First-principles data

outward diffusion of Cl at the Al-terminated γ-TiAl(110) surface, indices of the four-atom cell, 1.5 Cl atoms/nm², from its most stable site 2.15 to 5 Å deep to that up to 2.15 Å deep by BEEF-vdW on rescaled rev-vdW-DF2 geometries (remark: not checked against measurements; metastable, as a structure with a displaced host atom lies lower; the saddle leads to a state with a displaced host atom) => overall activation barrier E_a (not ZPE-corrected) 1.47 eV